Q: What does r2SCAN give for CaY₂GaN (P4/mmm, #123)?
A: The states at the Fermi level is 0.075 per eV per atom.

Q: What does r2SCAN give for LaPdAl₂Ge (I4mm, #107)?
A: The states at the Fermi level is 0.26 per eV per atom.

Task: estimate the r2SCAN result for Ba₂Mg₄GaSi₃ (P-4m2, #115).
Answer: states at the Fermi level 0.44 per eV per atom

Task: estimate the r2SCAN result for BaIn (Cmcm, #63).
Answer: states at the Fermi level 0.27 per eV per atom

Q: What does r2SCAN give for Ba5In5O12 (P-1)?
A: The states at the Fermi level is 0.077 per eV per atom.

Task: estimate the r2SCAN result for Ba₂Pt₂In₃Sn (Cm, #8).
Answer: states at the Fermi level 0.51 per eV per atom

Q: What does r2SCAN give for SrPd₃O₄ (Pm-3n, #223)?
A: The states at the Fermi level is 0.14 per eV per atom.

Task: estimate the r2SCAN result for LaIrSi₂ (Cmcm, #63).
Answer: states at the Fermi level 0.46 per eV per atom

Q: What does r2SCAN give for Ti₂Fe₂Ir₂ZnAl (P-4m2, #115)?
A: The states at the Fermi level is 0.25 per eV per atom.

Q: What does r2SCAN give for Y2PdCu4Ga3 (P-4m2)?
A: The states at the Fermi level is 0.54 per eV per atom.

Task: estimate the r2SCAN result for BaRh₂Ga₂ (I4/mmm, #139).
Answer: states at the Fermi level 0.29 per eV per atom

Task: estimate the r2SCAN result for Y₄PtZn₃ (P4/mmm, #123).
Answer: states at the Fermi level 0.70 per eV per atom